First-principles data

With LAK on r2SCAN geometries, we obtain for P-4m2 InAlP<sub>2</sub> with 6.8×10²⁰ Mg atoms/cm³ occupying 6.25% of the In positions (periodically doped ordered alloy, neutral impurities, r2SCAN cell parameters from before doping, excluding SOC) (remark: not checked against measurements) a number of mobile holes per impurity atom of 1.
With HSE06 on r2SCAN geometries, we obtain for Zn-doped AlSb (F-43m, 5.4×10²⁰ cm⁻³, 3.12% of Al sites substituted) (periodic impurity array (q = 0), undoped r2SCAN+rVV10 latt. params., w/o SOC) (remark: not checked against measurements) a number of mobile holes per impurity atom of 1 and a calculated undoped host band gap of 1.739 eV.